Calculated properties

α-gallium nitride, Co substituting for Ga (Co_Ga), charge +2, no free-carrier scattering, 1e20 defects/cm³, averaged over directions | HSE06 (partly with r2SCAN force constants) + T-matrix and Boltzmann transport (remark: the same calculation in r2SCAN missed its lab check on dopants that give free carriers; the defect's scattering is probably a little low; the change in the bonds probably reaches beyond the atoms calculated; from a small supercell, whose images affect the defect strongly) | phonon thermal conductivity at 200 K 265 W/(m·K) | phonon thermal conductivity at 400 K 117 W/(m·K) | phonon thermal conductivity at 600 K 77.6 W/(m·K)
the reaction AlH3(N(CH3)3)* → AlH2(N(CH3)3)* + H* on Al-terminated Ni2Al3(10-11) | RPBE//rev-vdW-DF2 (remark: this method puts whole depositions too far uphill) | ΔE_r (each adsorbed species calculated separately) 0.03 eV
intermetallic Pt2Al3 (P-3m1), freestanding 0.85 nm (01-12) film, 12 atomic layers, 300 K, current along [01-1-1] | PBEsol on rescaled r2SCAN geometries (remark: not checked against measurements) | Sharvin conductance per unit width 3.61 G₀/nm | ballistic conductance per unit area 0.332 ×10¹⁵ S/m² | ballistic conductance per unit area relative to bulk 0.743 | bulk-normalized conductivity (CRTA, same τ as bulk) 0.397
gaseous SnH2Me2, name: dihydridodimethyltin | binary-encounter-Bethe (BEB) theory on G0W0 levels//ωB97X-D3(BJ) (remark: not checked against measurements) | peak position of the electron-impact ionization cross section 64 eV
hydroxylated α-cristobalite SiO2(101) (single silanols, 4.9 OH/nm²), surface O atom (bonded to H and Si, and to Y of the adsorbate; donating an H bond to O; 0.1 Å above the adsorbate-free surface's top heavy atom) beside intact adsorbed Y(EtCp)3, coverage 0.61 per nm² | r2SCAN on r2SCAN+rVV10 geometries | Q_Bader of O (ground state) -1.50 e | Q_Bader of O (final state, incl. core-hole charge) -0.92 e
orthorhombic Hf0.5Zr0.5O2 thin film between (111)-oriented TiN electrodes, with 5.6 additional oxygen atoms per square nanometer, O atom (bonded to 1 Hf at 2.10 Å, 2 Zr at 2.10 to 2.19 Å and 1 Mg at 2.11 Å; bonded to the added Mg; 3.8 Å into the orthorhombic Hf0.5Zr0.5O2 from the electrode's outer plane that the polarization points towards) at Mg on Hf's site (3.0 Å into the orthorhombic Hf0.5Zr0.5O2 from the electrode's outer plane that the polarization points towards) in a stack | PBEsol ΔSCF on r2SCAN geometries (remark: atoms' shifts narrowly missed their lab check; one small model of the interface; the oxide has a head-to-head domain wall; the shift's zero is unsure by a few tenths of an eV) | oxygen 1s binding-energy shift relative to the mean line of defect-free orthorhombic Hf0.5Zr0.5O2 atoms 3 to 5.5 Å from the metal -0.14 eV | initial-state part of the O 1s shift (relative to the mean line 3 to 5.5 Å from the metal in the orthorhombic Hf0.5Zr0.5O2 without the defect) -0.13 eV | final-state (screening) part of the O 1s shift (relative to the mean line 3 to 5.5 Å from the metal in the orthorhombic Hf0.5Zr0.5O2 without the defect) -0.01 eV
a-InGaZnO (In:Ga:Zn = 2:1:3), Zn atom (bonded to 4 O; 3.53 Å from the defect) (the higher in coupling of 2 such) at an O vacancy (charge 0; the missing O was bonded to 3 In; nearest metals In at 1.9 Å, In at 2.0 Å, In at 2.6 Å, Ga at 2.7 Å and Ga at 3.2 Å) | LAK on r2SCAN geometries (remark: such values missed their lab check; a learned potential made the glass; the sign means little, as η is near 1) | ⁶⁷Zn quadrupole coupling constant (C_Q) 26.2 MHz
(100)-oriented Si0.5Ge0.5 with a 2×1 surface whose dimer atoms each carry one H, etch step (*GeH)(*Si)2SiH + Cl2(g) → (*Si)2SiHCl + *GeHCl (Cl2 breaking the Si-Ge dimer bond), at the Si that starts bonded to H at 1.49, Si at 2.35, Si at 2.36 and Ge at 2.46 Å, whose 2.46 Å bond breaks, 1.22 nm² cell | rev-vdW-DF2//r2SCAN+rVV10 (remark: not checked against measurements; one random arrangement of the alloy) | adsorption energy ΔE_ads of the unreacted species (more negative = more strongly bound) -0.28 eV | ΔE_r for the best of the sites examined (separated reactants to product) -3.20 eV
SiH3N(CH3)2 adsorbed on Si-terminated TaSi2(10-12) precovered with 7.9 CH3 per nm², 1.53 nm² cell | r2SCAN+rVV10//rev-vdW-DF2 (remark: the same calculation in rev-vdW-DF2 missed its lab check on clean surfaces; the surface itself rearranges; an adsorbed state may be short-lived; it may split as it lands; the layer has a lower arrangement that the search missed) | E_ad (negative = bound) -0.49 eV
bare monoclinic HfO2(-111), O atom (bonded to C and Si, and to Hf of the surface) of intact adsorbed SiMe3(OMe), coverage 0.76 per nm² | r2SCAN ΔSCF on r2SCAN+rVV10 geometries (remark: its lab check passed, but had no case like this) | O 1s binding energy (referenced to the vacuum level of the adsorbate-free surface, calibrated to one measured line) 538.28 eV | O 1s binding energy shift relative to the substrate peak 2.80 eV | initial-state contribution to the O 1s core-level shift relative to the substrate peak 1.58 eV | final-state contribution to the O 1s core-level shift relative to the substrate peak 1.22 eV
monoclinic (P21/c) HfO2 with N on 3.12% of the anion sites and H on 3.12% of the anion sites, stress-free, Hf32O60N2H2 cell | r2SCAN (remark: not checked against measurements) | ε_∞ (mean) 4.65
the first transition state in the aqueous cleavage of the Si-H bond of Si(OH)3-H by water (helped by NH3), 3 further explicit waters, etchant at 1 mol/L, associative path; at this point: Si-O forms and H transfer | B3LYP-D4/C-PCM | Si(central)–H(leaving) bond length 1.484 Å | imaginary frequency magnitude 783 cm⁻¹ | d(Si–O) of the forming bond 1.930 Å | ∠(incoming group···central atom–leaving group) 83 degrees
Au (gold) (Fm-3m), interstitial F (F_i), most stable site, F next to 4 Au | r2SCAN | minimum F-Au distance 2.26 Å | distance from F to the nearest ideal Au lattice site 1.78 Å
wurtzite AlN (P63mc), Mn on Al's site, charge +2, spin 1, about C3v symmetry, nucleus: Al with 4 N at 1.87 to 1.97 Å, 3.12 Å from the atom with the most spin, mean of 3 alike | HSE06 (remark: the isotropic part lacks core polarization) | isotropic component of the aluminum-27 hyperfine interaction 5.60 MHz | ²⁷Al anisotropic hyperfine constant b (A∥ = a + 2b) 1.05 MHz
WC (tungsten carbide) (P-6m2), interstitial P (P_i), most stable site, P taken from PH3 with release of H2 | PBEsol on rescaled r2SCAN geometries (remark: not checked against measurements; the small cell strains the interstitial, raising its energy) | heat of solution without zero-point correction 5.80 eV | solution energy with zero-point vibrational energy (ZPVE) evaluated at the r2SCAN level 5.65 eV
amorphous In2O3, O atom (bonded to 3 In; to 4 In without the defect; 2.04 Å from the defect) at interstitial H (charge -1; as a hydroxyl; nearest metals In at 2.5 Å, In at 2.6 Å, In at 2.6 Å, In at 2.7 Å and In at 3.0 Å) | r2SCAN (remark: not checked against measurements; a learned potential made the glass; it may ionize in a larger cell; metals trap two of the electrons, and in HSE06 such forms are almost never as stable as charge +1; includes a lasting rearrangement of the glass; without the cell's charged background, about 0.2 eV higher per unit of positive charge; with the core hole its sign may differ) | O 1s BE shift (initial state only) vs. mean O BE of the defect-free film 0.10 eV | initial-state oxygen 1s core-electron binding energy minus that of the same atom without the defect 0.17 eV
gas-phase proton-transfer reaction WF4I2 + HI → WF3I3 + HF | transition-state theory with Eckart tunneling on PW6B95-D3(BJ)//ωB97X-D3(BJ) (remark: the same calculation in ωB97M-V missed its lab check on rates) | common logarithm of the high-pressure limiting rate coefficient in cm³ molecule⁻¹ s⁻¹ at 100 °C -29.0 | common logarithm of the high-pressure limiting rate coefficient in cm³ molecule⁻¹ s⁻¹ at 200 °C -25.6 | common logarithm of the high-pressure limiting rate coefficient in cm³ molecule⁻¹ s⁻¹ at 300 °C -23.4 | common logarithm of the high-pressure limiting rate coefficient in cm³ molecule⁻¹ s⁻¹ at 400 °C -21.8
ordered Hf0.5Zr0.5O2 (P-1), interstitial Au (Au_i), an ordered alloy, with the pure elements as reservoirs | HSE06 (remark: a lower state may be missing; not checked against measurements) | midgap formation energy 5.60 eV | lowest-formation-energy charge state at midgap 1 e | formation energy at the VBM for charge state +3 -1.48 eV | formation energy at the VBM for charge state +1 2.88 eV | formation energy at the VBM for charge state -1 10.51 eV
a-InGaZnO (In:Ga:Zn = 1:1:4), O atom (bonded to 2 In and 2 Zn at 2.02 to 2.23 Å), defect-free, quenched sample 6 | r2SCAN (remark: such values missed their lab check; a learned potential made the glass) | oxygen-17 quadrupolar coupling C_Q -3.27 MHz | η_Q 0.56
Zn2SnO4 (P4122) with Ga on 3.12% of the Zn sites (7.7×10²⁰ cm⁻³), periodic array of neutral dopants, site beside 6 O, at the undoped r2SCAN lattice, site symmetry 2, no spin-orbit coupling | TASK on r2SCAN geometries (remark: not checked against measurements; another form is close in energy, and other methods may prefer it) | band velocity at E_F normalised to the undoped value after correction for band folding by the dopant array 1 | unfolded-band spectral weight at k_F 99 % | contribution of gallium orbitals to the band on the Fermi surface (FS) 1.2 % | projected weight of the undoped band on the atom to be replaced, at the Fermi surface 0.5 %
a-InGaZnO (In:Ga:Zn = 10:1:1), O atom (bonded to 2 In and 1 Ga at 1.86 to 2.10 Å), defect-free, quenched sample 7 | HSE06 on r2SCAN geometries (remark: such values missed their lab check; a learned potential made the glass) | oxygen-17 quadrupolar coupling C_Q 5.70 MHz
Ca-Hf co-doped wurtzite GaN with 8.33% Ca and 8.33% Hf on the cation sites, (0001) film at +2% biaxial strain, one quasi-random Ga40Ca4Hf4N48 cell, uniform polarization reversal through the layered hexagonal structure | PBEsol (remark: the same calculation in r2SCAN+rVV10 missed its lab check; real films switch at far lower fields) | forward intrinsic coercive field (maximum-slope estimate from the switching path) 26.6 MV/cm | ideal coercive field from the steepest point of the switching energy profile, backward 25.7 MV/cm
OCCH2CO(a) → CH2CO(a) + CO(a) on the iridium (100) surface | harmonic transition-state theory on rev-vdW-DF2 (remark: this method missed its lab check on barriers) | log10 of the forward rate constant in s⁻¹ at 200 °C 8.4 | log10 of the forward rate constant in s⁻¹ at 300 °C 9.4 | log10 of the forward rate constant in s⁻¹ at 400 °C 10.1 | log10 of the reverse rate coefficient in s⁻¹ per surface site at 300 °C, for unit coverages of the reacting species -1.6
bare (100)-oriented copper surface, ordered monolayer of the phosphonic acid C12H11O3P (R-PO(OH)2 → RPO3H* + ½ H2, R = biphenyl-4-yl) | BEEF-vdW on rev-vdW-DF2 geometries (remark: not checked against measurements; a small difference, which magnifies errors) | ΔE_rxn per additional molecule for a coverage change from 3.94 to 4.51 nm⁻² (exothermic if negative) 0.0 eV